When PmCuSi in #194 is calculated with DFT-r2SCAN (remark: 4f moments left out), the net magnetic moment is 0.00 μB per atom.
We ran DFT-r2SCAN on LiVF₃ in #155 and found that its net magnetic moment is 0.00 μB per atom.
We ran DFT-PBE on MgAu in #227 and found that its net magnetic moment is 0.00 μB per atom.
We ran r2SCAN+U+rVV10 on CsNaMnI4 in I222 (remark: the magnetic order is undecided) and found that its net magnetic moment is 0.71 μB per atom.
We ran r2SCAN+rVV10 on Y₁₂Ni₃Zn₄ in #146 and found that its net magnetic moment is 0.00 μB per atom.
When Li₃FeF₆ in #148 is calculated with r2SCAN+U, the net magnetic moment is 0.00 μB per atom.
We ran DFT-r2SCAN on CsTl₃F₄ in #186 and found that its net magnetic moment is 0.00 μB per atom.
We ran r2SCAN+rVV10 on LiCoCl₂ in #166 and found that its net magnetic moment is 0.00 μB per atom.
We ran DFT-r2SCAN on Bi2VO5 in Cmc21 (remark: the magnetic order is undecided) and found that its net magnetic moment is 0.12 μB per atom.
When rock-salt RbCl is calculated with DFT-r2SCAN, the net magnetic moment is 0.00 μB per atom.
When AgI in #216 is calculated with r2SCAN+D4, the net magnetic moment is 0.00 μB per atom.
When Ac₃SbO₃F₃ in #160 is calculated with r2SCAN+rVV10, the net magnetic moment is 0.00 μB per atom.
When Tl4TeO5 in I4/m is calculated with r2SCAN+rVV10, the net magnetic moment is 0.00 μB per atom.
When Ba₃Sb₂B₄Se₁₀ in #5 is calculated with r2SCAN+rVV10, the net magnetic moment is 0.00 μB per atom.
When Y₄In₃Sn in #229 is calculated with DFT-PBE, the net magnetic moment is 0.00 μB per atom.
When Ca₄Cu₃Zn₅ in #6 is calculated with DFT-r2SCAN, the net magnetic moment is 0.00 μB per atom.
We ran DFT-r2SCAN on Zr2RhIn8 in P4/mmm and found that its net magnetic moment is 0.00 μB per atom.
When VFe₂Co₃H₃ in #157 is calculated with DFT-r2SCAN, the net magnetic moment is 0.82 μB per atom.
We ran r2SCAN+rVV10 on Cs₂FeBr₆ in #225 and found that its net magnetic moment is 0.44 μB per atom.
When K₂LiOsO₆ in #42 is calculated with DFT-r2SCAN, the net magnetic moment is 0.00 μB per atom.
We ran DFT-PBE on Sc₃Ru₂Si₃ in #63 and found that its net magnetic moment is 0.00 μB per atom.
When Bi₃O₄Cl in #15 is calculated with r2SCAN+rVV10, the net magnetic moment is 0.00 μB per atom.
We ran DFT-r2SCAN on Li₆TiO₅ in #107 and found that its net magnetic moment is 0.00 μB per atom.
We ran DFT-r2SCAN on B27 YCu and found that its net magnetic moment is 0.00 μB per atom.